DFT results

compound; case; method; remark; lower bound on the transition state's imaginary frequency [cm-1]
(OH + H)/Si(100)-(2×1) at one pair per dimer with all OH along the same edge of the row; reaction O-H* + AlCl3 → O-AlCl2* + HCl (first ligand exchange), 1.18 nm² cell; r²SCAN+rVV10; so low a frequency is only rough; 156